Formula  Space group  Case  Method  Remark  Result
RuIr$_4$(110) surface  I4/m, no. 87  4.3 Å film  DFT-r2SCAN  -  average distance from each atom to its closest neighbor 2.566 Å; film thickness (nucleus to nucleus) 3.101 Å; minimum interatomic distance 2.560 Å
SrIr$_2$Ge$_2$  I4/mmm, no. 139  Ag$_{Ir}$ center, 1 in 10  AM05  doubtful: it includes the strain energy of another functional's geometry  energy of substitution 1.5 eV
MgGeAs2  I-42d  Pt substituting for Mg, 1 in 8  DD-r2SCANH  doubtful  calculated maximum bandgap in the neighbourhood of the Fermi energy 0.450 eV; calculated energy gap between occupied and unoccupied states 0.450 eV
NbMn$_4$In  F$\bar{4}$3m, no. 216  V$_{In}$ (q = 0) center, 24-atom cell  DFT-HSE06  -  near-Fermi-level density of states (DOS, window half-width ≈ 0.4 eV) 0.287 states/eV per atom; spin polarization near E$_F$ 4.97 %; M$_{tot}$ per cell 53.36 Bohr magnetons; largest atomic spin magnetic moment 4.030 Bohr magnetons